Relaxed structures from a DFT study of HCOOH adsorbed on Ir(111) precovered with 2.5 Me-amd per nm²

They can include metastable forms and reference structures, such as a clean host or a free molecule. Learned potentials proposed many of the starting structures, and made any amorphous part.

A slab (C17H38Ir150N8O2), relaxed in rev-vdW-DF2 with the first 100 atoms held:
215
Lattice="13.643 0 0 -6.8215 11.8152 0 0 0 30" pbc="T T F"
Ir 1.364 0.788 6
Ir 4.093 0.788 6
Ir 6.821 0.788 6
Ir 9.55 0.788 6
Ir 12.279 0.788 6
Ir 0 3.151 6
Ir 2.729 3.151 6
Ir 5.457 3.151 6
Ir 8.186 3.151 6
Ir 10.914 3.151 6
Ir -1.364 5.514 6
Ir 1.364 5.514 6
Ir 4.093 5.514 6
Ir 6.822 5.514 6
Ir 9.55 5.514 6
Ir -2.729 7.877 6
Ir 0 7.877 6
Ir 2.729 7.877 6
Ir 5.457 7.877 6
Ir 8.186 7.877 6
Ir -4.093 10.24 6
Ir -1.364 10.24 6
Ir 1.364 10.24 6
Ir 4.093 10.24 6
Ir 6.822 10.24 6
Ir 0 0 8.228
Ir 2.729 0 8.228
Ir 5.457 0 8.228
Ir 8.186 0 8.228
Ir 10.914 0 8.228
Ir -1.364 2.363 8.228
Ir 1.364 2.363 8.228
Ir 4.093 2.363 8.228
Ir 6.822 2.363 8.228
Ir 9.55 2.363 8.228
Ir -2.729 4.726 8.228
Ir 0 4.726 8.228
Ir 2.729 4.726 8.228
Ir 5.457 4.726 8.228
Ir 8.186 4.726 8.228
Ir -4.093 7.089 8.228
Ir -1.364 7.089 8.228
Ir 1.364 7.089 8.228
Ir 4.093 7.089 8.228
Ir 6.821 7.089 8.228
Ir -5.457 9.452 8.228
Ir -2.729 9.452 8.228
Ir 0 9.452 8.228
Ir 2.729 9.452 8.228
Ir 5.457 9.452 8.228
Ir 0 1.575 10.456
Ir 2.729 1.575 10.456
Ir 5.457 1.575 10.456
Ir 8.186 1.575 10.456
Ir 10.914 1.575 10.456
Ir -1.364 3.938 10.456
Ir 1.364 3.938 10.456
Ir 4.093 3.938 10.456
Ir 6.822 3.938 10.456
Ir 9.55 3.938 10.456
Ir -2.729 6.301 10.456
Ir 0 6.301 10.456
Ir 2.729 6.301 10.456
Ir 5.457 6.301 10.456
Ir 8.186 6.301 10.456
Ir -4.093 8.665 10.456
Ir -1.364 8.665 10.456
Ir 1.364 8.665 10.456
Ir 4.093 8.665 10.456
Ir 6.821 8.665 10.456
Ir -5.457 11.027 10.456
Ir -2.729 11.027 10.456
Ir 0 11.027 10.456
Ir 2.729 11.027 10.456
Ir 5.457 11.027 10.456
Ir 1.364 0.788 12.684
Ir 4.093 0.788 12.684
Ir 6.821 0.788 12.684
Ir 9.55 0.788 12.684
Ir 12.279 0.788 12.684
Ir 0 3.151 12.684
Ir 2.729 3.151 12.684
Ir 5.457 3.151 12.684
Ir 8.186 3.151 12.684
Ir 10.914 3.151 12.684
Ir -1.364 5.514 12.684
Ir 1.364 5.514 12.684
Ir 4.093 5.514 12.684
Ir 6.822 5.514 12.684
Ir 9.55 5.514 12.684
Ir -2.729 7.877 12.684
Ir 0 7.877 12.684
Ir 2.729 7.877 12.684
Ir 5.457 7.877 12.684
Ir 8.186 7.877 12.684
Ir -4.093 10.24 12.684
Ir -1.364 10.24 12.684
Ir 1.364 10.24 12.684
Ir 4.093 10.24 12.684
Ir 6.822 10.24 12.684
Ir 0 0.002 14.918
Ir 5.457 0 14.88
Ir 8.189 -0.001 14.915
Ir -1.353 2.353 14.912
Ir 1.35 2.353 14.919
Ir 4.096 2.382 14.912
Ir 6.835 2.354 14.913
Ir 9.54 2.353 14.912
Ir -2.725 4.743 14.916
Ir 0.003 4.726 14.88
Ir 2.753 4.712 14.914
Ir 5.457 4.724 14.911
Ir 8.19 4.726 14.883
Ir -4.078 7.081 14.917
Ir -1.363 7.091 14.913
Ir 1.368 7.09 14.882
Ir 4.111 7.077 14.914
Ir 6.81 7.078 14.917
Ir -2.713 9.442 14.917
Ir -0.009 9.441 14.916
Ir -5.456 9.465 14.91
Ir 2.724 9.47 14.911
Ir 5.457 9.45 14.885
Ir -4.109 11.803 14.911
Ir 4.08 11.808 14.917
Ir 2.76 1.579 17.051
Ir 5.455 1.558 17.062
Ir 10.937 1.598 17.054
Ir 6.855 3.939 17.051
Ir 9.548 3.936 17.065
Ir -1.352 3.95 17.062
Ir 1.353 3.952 17.066
Ir 0.032 6.28 17.064
Ir 2.696 6.324 17.061
Ir 8.182 6.292 17.067
Ir 1.367 8.645 17.068
Ir -4.123 8.663 17.051
Ir 4.09 8.665 17.059
Ir 6.815 8.674 17.061
Ir -2.716 11.043 17.064
Ir -0.032 11.026 17.055
Ir 5.439 10.998 17.061
Ir 0.009 1.577 17.202
Ir 8.196 1.569 17.2
Ir 4.094 3.946 17.196
Ir -2.738 6.311 17.207
Ir 5.451 6.3 17.206
Ir -1.376 8.665 17.196
Ir -5.454 11.041 17.198
Ir 2.735 11.037 17.196
N 4.206 4.08 19.247
N -1.394 8.487 19.244
N -5.504 11.208 19.247
N 2.694 11.217 19.247
N 0.103 1.396 19.256
N 8.284 1.393 19.253
N 5.361 6.117 19.256
N -2.628 6.496 19.256
H 2.821 2.527 19.43
H 6.86 2.911 19.428
H -1.267 2.964 19.422
H 1.985 7.079 19.368
H 6.018 8.093 19.443
H -4.735 9.27 19.425
H 3.5 9.296 19.437
H -0.631 10.427 19.431
H 9.567 5.007 19.452
H 1.19 5.158 19.69
C 0.79 0.44 19.894
C 8.988 0.45 19.89
C 4.866 5.049 19.895
C -1.913 7.436 19.89
C 3.622 2.988 20.03
C -0.698 9.506 20.031
C -4.811 10.187 20.031
C 3.419 10.218 20.032
C -0.571 2.41 20.07
C 7.607 2.409 20.059
C 10.335 5.49 20.072
C 5.957 7.184 20.06
H 4.367 2.196 20.238
H 0.333 9.191 20.278
H -3.779 10.498 20.285
H 4.451 10.55 20.259
H 8.305 3.184 20.427
H -2.614 4.703 20.419
O 1.978 6.933 20.367
H 6.989 6.931 20.371
H 0.135 3.136 20.512
C 1.495 5.706 20.613
H 12.481 1.948 20.88
H 7.081 1.959 20.919
H 9.836 5.943 20.946
H 5.346 7.414 20.949
H 3.178 3.345 20.972
H -1.242 9.746 20.96
H -5.359 9.937 20.955
H 2.894 9.966 20.967
C 0.999 0.555 21.389
C 9.222 0.583 21.38
C 5.07 4.926 21.39
C -1.67 7.296 21.378
H 10.221 0.219 21.646
H 1.99 0.179 21.669
H 0.928 1.595 21.722
H 9.149 1.626 21.702
H 5.148 3.874 21.686
O 1.409 5.253 21.737
H 5.991 5.429 21.702
H -1.678 6.244 21.681
H -0.692 7.706 21.652
H 4.228 5.371 21.947
H -6.571 11.784 21.949
H -2.438 7.826 21.967
H 1.669 11.812 21.961

A slab (C17H38Ir150N8O2), relaxed in rev-vdW-DF2 with the first 100 atoms held:
215
Lattice="13.643 0 0 -6.8215 11.8152 0 0 0 30" pbc="T T F"
Ir 1.364 0.788 6
Ir 4.093 0.788 6
Ir 6.821 0.788 6
Ir 9.55 0.788 6
Ir 12.279 0.788 6
Ir 0 3.151 6
Ir 2.729 3.151 6
Ir 5.457 3.151 6
Ir 8.186 3.151 6
Ir 10.914 3.151 6
Ir -1.364 5.514 6
Ir 1.364 5.514 6
Ir 4.093 5.514 6
Ir 6.822 5.514 6
Ir 9.55 5.514 6
Ir -2.729 7.877 6
Ir 0 7.877 6
Ir 2.729 7.877 6
Ir 5.457 7.877 6
Ir 8.186 7.877 6
Ir -4.093 10.24 6
Ir -1.364 10.24 6
Ir 1.364 10.24 6
Ir 4.093 10.24 6
Ir 6.822 10.24 6
Ir 0 0 8.228
Ir 2.729 0 8.228
Ir 5.457 0 8.228
Ir 8.186 0 8.228
Ir 10.914 0 8.228
Ir -1.364 2.363 8.228
Ir 1.364 2.363 8.228
Ir 4.093 2.363 8.228
Ir 6.822 2.363 8.228
Ir 9.55 2.363 8.228
Ir -2.729 4.726 8.228
Ir 0 4.726 8.228
Ir 2.729 4.726 8.228
Ir 5.457 4.726 8.228
Ir 8.186 4.726 8.228
Ir -4.093 7.089 8.228
Ir -1.364 7.089 8.228
Ir 1.364 7.089 8.228
Ir 4.093 7.089 8.228
Ir 6.821 7.089 8.228
Ir -5.457 9.452 8.228
Ir -2.729 9.452 8.228
Ir 0 9.452 8.228
Ir 2.729 9.452 8.228
Ir 5.457 9.452 8.228
Ir 0 1.575 10.456
Ir 2.729 1.575 10.456
Ir 5.457 1.575 10.456
Ir 8.186 1.575 10.456
Ir 10.914 1.575 10.456
Ir -1.364 3.938 10.456
Ir 1.364 3.938 10.456
Ir 4.093 3.938 10.456
Ir 6.822 3.938 10.456
Ir 9.55 3.938 10.456
Ir -2.729 6.301 10.456
Ir 0 6.301 10.456
Ir 2.729 6.301 10.456
Ir 5.457 6.301 10.456
Ir 8.186 6.301 10.456
Ir -4.093 8.665 10.456
Ir -1.364 8.665 10.456
Ir 1.364 8.665 10.456
Ir 4.093 8.665 10.456
Ir 6.821 8.665 10.456
Ir -5.457 11.027 10.456
Ir -2.729 11.027 10.456
Ir 0 11.027 10.456
Ir 2.729 11.027 10.456
Ir 5.457 11.027 10.456
Ir 1.364 0.788 12.684
Ir 4.093 0.788 12.684
Ir 6.821 0.788 12.684
Ir 9.55 0.788 12.684
Ir 12.279 0.788 12.684
Ir 0 3.151 12.684
Ir 2.729 3.151 12.684
Ir 5.457 3.151 12.684
Ir 8.186 3.151 12.684
Ir 10.914 3.151 12.684
Ir -1.364 5.514 12.684
Ir 1.364 5.514 12.684
Ir 4.093 5.514 12.684
Ir 6.822 5.514 12.684
Ir 9.55 5.514 12.684
Ir -2.729 7.877 12.684
Ir 0 7.877 12.684
Ir 2.729 7.877 12.684
Ir 5.457 7.877 12.684
Ir 8.186 7.877 12.684
Ir -4.093 10.24 12.684
Ir -1.364 10.24 12.684
Ir 1.364 10.24 12.684
Ir 4.093 10.24 12.684
Ir 6.822 10.24 12.684
Ir 10.915 0.003 14.905
Ir 1.363 2.372 14.897
Ir 4.095 2.366 14.881
Ir 6.825 2.377 14.912
Ir 9.565 2.352 14.914
Ir 12.268 2.35 14.913
Ir -2.727 4.725 14.879
Ir 0.013 4.742 14.939
Ir 2.718 4.741 14.945
Ir 5.477 4.718 14.915
Ir 8.183 4.723 14.908
Ir -1.35 7.083 14.913
Ir 1.369 7.088 14.909
Ir 4.075 7.077 14.915
Ir 6.839 7.078 14.909
Ir 9.535 7.08 14.913
Ir 5.457 9.447 14.876
Ir -5.452 9.466 14.914
Ir -2.73 9.467 14.91
Ir -0.002 9.452 14.88
Ir 2.734 9.469 14.913
Ir -6.806 11.805 14.909
Ir -4.093 11.81 14.906
Ir -1.38 11.81 14.911
Ir 1.381 11.809 14.91
Ir 1.351 8.702 17.046
Ir 5.475 11.001 17.047
Ir -0.001 1.56 17.056
Ir 2.742 1.597 17.051
Ir 5.446 1.577 17.064
Ir 8.164 1.581 17.052
Ir -1.378 3.94 17.058
Ir 1.353 3.891 17.15
Ir 4.102 3.921 17.07
Ir 9.578 3.938 17.052
Ir -2.734 6.291 17.06
Ir 5.44 6.324 17.051
Ir -4.077 8.636 17.051
Ir -1.359 8.672 17.058
Ir 4.113 8.673 17.066
Ir 6.801 8.667 17.059
Ir 0.001 11.03 17.056
Ir 10.906 1.583 17.195
Ir 6.82 3.948 17.2
Ir -0.003 6.323 17.196
Ir 2.729 6.317 17.193
Ir 8.181 6.305 17.198
Ir -5.454 11.021 17.189
Ir -2.731 11.016 17.201
Ir 2.725 11.044 17.198
H 3.336 2.83 19.058
N 8.058 6.162 19.249
N 0.21 6.449 19.243
N 2.551 6.382 19.244
N -5.272 11.043 19.247
N 10.806 1.429 19.251
N 7.026 4.06 19.251
N -2.93 11.024 19.255
N 2.855 11.191 19.251
H 5.859 2.341 19.449
H 11.379 3.43 19.424
O 1.105 3.695 19.423
H 8.496 8.196 19.431
H 1.574 9.551 19.432
H -0.883 10.644 19.431
H 6.322 10.668 19.426
H 4.545 5.794 19.455
H -1.832 6.073 19.452
C 10.326 0.356 19.891
C 7.651 5.058 19.887
C 1.383 6.547 19.877
C -4.102 11.13 19.891
C 11.355 2.524 20.048
C 6.599 2.905 20.036
C 3.78 6.332 20.036
C -1.009 6.499 20.045
C 8.54 7.287 20.049
C 2.304 10.099 20.048
C 7.141 11.079 20.036
O 3.106 2.802 20.076
C -1.713 10.99 20.064
H 7.443 2.215 20.236
H 4.18 7.343 20.24
H 0.038 0.301 20.304
C 1.89 3.25 20.263
H -1.295 7.54 20.293
H 3.091 9.379 20.343
H 5.378 0.176 20.448
H -1.247 2.325 20.364
H -4.049 7.152 20.358
H 10.735 2.741 20.935
H 7.913 7.452 20.942
H -1.808 10.29 20.914
H 6.124 3.201 20.986
H 3.639 5.791 20.987
H -0.915 5.91 20.974
H 1.785 10.465 20.95
H 7.218 10.47 20.953
H 1.581 3.188 21.325
C 10.54 0.23 21.386
C 7.928 4.919 21.369
C 1.383 6.867 21.358
C -4.098 11.371 21.386
H 8.17 3.878 21.616
H 0.553 7.541 21.603
H 1.835 0.118 21.695
H 3.604 0.135 21.682
H 11.413 0.804 21.71
H 8.777 5.54 21.671
H 2.314 7.357 21.656
H 3.885 10.997 21.663
H 9.667 0.59 21.956
H 7.058 5.212 21.98
H 1.265 5.959 21.975
H -4.087 10.423 21.951

A slab (C17H38Ir150N8O2), relaxed in rev-vdW-DF2 with the first 100 atoms held:
215
Lattice="13.643 0 0 -6.8215 11.8152 0 0 0 30" pbc="T T F"
Ir 1.364 0.788 6
Ir 4.093 0.788 6
Ir 6.821 0.788 6
Ir 9.55 0.788 6
Ir 12.279 0.788 6
Ir 0 3.151 6
Ir 2.729 3.151 6
Ir 5.457 3.151 6
Ir 8.186 3.151 6
Ir 10.914 3.151 6
Ir -1.364 5.514 6
Ir 1.364 5.514 6
Ir 4.093 5.514 6
Ir 6.822 5.514 6
Ir 9.55 5.514 6
Ir -2.729 7.877 6
Ir 0 7.877 6
Ir 2.729 7.877 6
Ir 5.457 7.877 6
Ir 8.186 7.877 6
Ir -4.093 10.24 6
Ir -1.364 10.24 6
Ir 1.364 10.24 6
Ir 4.093 10.24 6
Ir 6.822 10.24 6
Ir 0 0 8.228
Ir 2.729 0 8.228
Ir 5.457 0 8.228
Ir 8.186 0 8.228
Ir 10.914 0 8.228
Ir -1.364 2.363 8.228
Ir 1.364 2.363 8.228
Ir 4.093 2.363 8.228
Ir 6.822 2.363 8.228
Ir 9.55 2.363 8.228
Ir -2.729 4.726 8.228
Ir 0 4.726 8.228
Ir 2.729 4.726 8.228
Ir 5.457 4.726 8.228
Ir 8.186 4.726 8.228
Ir -4.093 7.089 8.228
Ir -1.364 7.089 8.228
Ir 1.364 7.089 8.228
Ir 4.093 7.089 8.228
Ir 6.821 7.089 8.228
Ir -5.457 9.452 8.228
Ir -2.729 9.452 8.228
Ir 0 9.452 8.228
Ir 2.729 9.452 8.228
Ir 5.457 9.452 8.228
Ir 0 1.575 10.456
Ir 2.729 1.575 10.456
Ir 5.457 1.575 10.456
Ir 8.186 1.575 10.456
Ir 10.914 1.575 10.456
Ir -1.364 3.938 10.456
Ir 1.364 3.938 10.456
Ir 4.093 3.938 10.456
Ir 6.822 3.938 10.456
Ir 9.55 3.938 10.456
Ir -2.729 6.301 10.456
Ir 0 6.301 10.456
Ir 2.729 6.301 10.456
Ir 5.457 6.301 10.456
Ir 8.186 6.301 10.456
Ir -4.093 8.665 10.456
Ir -1.364 8.665 10.456
Ir 1.364 8.665 10.456
Ir 4.093 8.665 10.456
Ir 6.821 8.665 10.456
Ir -5.457 11.027 10.456
Ir -2.729 11.027 10.456
Ir 0 11.027 10.456
Ir 2.729 11.027 10.456
Ir 5.457 11.027 10.456
Ir 1.364 0.788 12.684
Ir 4.093 0.788 12.684
Ir 6.821 0.788 12.684
Ir 9.55 0.788 12.684
Ir 12.279 0.788 12.684
Ir 0 3.151 12.684
Ir 2.729 3.151 12.684
Ir 5.457 3.151 12.684
Ir 8.186 3.151 12.684
Ir 10.914 3.151 12.684
Ir -1.364 5.514 12.684
Ir 1.364 5.514 12.684
Ir 4.093 5.514 12.684
Ir 6.822 5.514 12.684
Ir 9.55 5.514 12.684
Ir -2.729 7.877 12.684
Ir 0 7.877 12.684
Ir 2.729 7.877 12.684
Ir 5.457 7.877 12.684
Ir 8.186 7.877 12.684
Ir -4.093 10.24 12.684
Ir -1.364 10.24 12.684
Ir 1.364 10.24 12.684
Ir 4.093 10.24 12.684
Ir 6.822 10.24 12.684
Ir 2.726 0.004 14.886
Ir 5.459 0.004 14.884
Ir 8.192 0.02 14.921
Ir -1.36 2.358 14.877
Ir 1.369 2.38 14.915
Ir 4.093 2.389 14.913
Ir 6.84 2.357 14.919
Ir 9.548 2.358 14.907
Ir 0.002 4.728 14.918
Ir 5.443 4.717 14.905
Ir 8.201 4.716 14.911
Ir 10.901 4.715 14.915
Ir -4.088 7.092 14.883
Ir -1.341 7.074 14.92
Ir 4.08 7.078 14.906
Ir 6.822 7.106 14.902
Ir 0.006 9.446 14.882
Ir 2.73 9.447 14.88
Ir 5.463 9.449 14.908
Ir 8.169 9.443 14.916
Ir -2.728 9.452 14.882
Ir 4.105 11.8 14.918
Ir 6.809 11.8 14.91
Ir 2.712 4.717 14.969
Ir 1.367 7.061 14.96
Ir 5.497 6.321 17.042
Ir 4.07 8.674 17.048
Ir -0.012 1.569 17.056
Ir 2.737 1.552 17.066
Ir 5.446 1.555 17.054
Ir 10.937 1.564 17.051
Ir -1.401 3.902 17.052
Ir 6.809 3.963 17.052
Ir -2.74 6.318 17.058
Ir 8.201 6.309 17.054
Ir -4.071 8.665 17.069
Ir -1.377 8.685 17.065
Ir 1.357 8.7 17.067
Ir -2.723 11.03 17.084
Ir -0.012 11.01 17.067
Ir 2.724 11.009 17.07
Ir -5.415 11.053 17.062
Ir 8.173 1.572 17.194
Ir 1.307 3.921 17.198
Ir 9.532 3.934 17.203
Ir 4.113 3.95 17.189
Ir -0.016 6.302 17.193
Ir 2.785 6.326 17.194
Ir 6.837 8.679 17.195
Ir 5.467 11.023 17.198
N 8.274 1.712 19.246
N 9.449 3.737 19.25
N 1.023 4 19.238
N 4.154 4.164 19.236
N -0.025 6.096 19.246
N 3.109 6.26 19.239
N 6.7 8.795 19.244
N 5.592 10.857 19.251
H 6.846 0.195 19.442
H 11.776 1.025 19.432
H 8.021 7.187 19.429
H -4.212 11.518 19.361
H 4.765 2.177 19.468
H 2.208 2.292 19.454
H 10.137 5.697 19.451
H 1.965 7.998 19.452
H -0.55 8.11 19.46
C 8.958 2.667 19.887
C 0.375 4.983 19.874
C 3.785 5.287 19.864
H -3.847 9.496 19.855
C 6.068 9.781 19.893
C 7.648 0.654 20.039
C 1.419 2.821 20.005
C 4.841 3.132 20.011
C 10.096 4.774 20.049
C -0.618 7.176 20.037
C 2.74 7.45 20.005
C 7.219 7.663 20.014
C 11.838 0.119 20.054
H 0.578 2.11 20.119
H 5.919 3.36 20.12
H 3.597 8.14 20.124
H 6.437 6.896 20.167
H -1.689 6.999 20.242
H -2.507 4.496 20.297
H 1.545 11.664 20.285
O -4.35 11.428 20.352
H 3.988 11.688 20.38
C -4.162 10.148 20.704
H 12.459 0.349 20.936
H 7.199 1.043 20.966
H 4.389 2.99 21.006
H 1.813 3.078 21.001
H 9.542 4.992 20.976
H 2.334 7.194 20.998
H -0.087 7.332 20.99
H 7.645 7.973 20.979
C 0.068 4.807 21.348
C 4.183 5.459 21.316
C 9.207 2.529 21.375
C 5.876 9.674 21.391
H 5.182 5.04 21.489
H 10.187 2.942 21.641
H -0.222 3.769 21.556
H 4.21 6.513 21.606
H 9.193 1.478 21.681
H -0.75 5.456 21.671
H 5.772 8.627 21.697
H 4.974 10.206 21.711
O -4.335 9.755 21.838
H 6.741 10.093 21.933
H 8.448 3.063 21.971
H 3.487 4.938 21.995
H 0.946 5.033 21.977
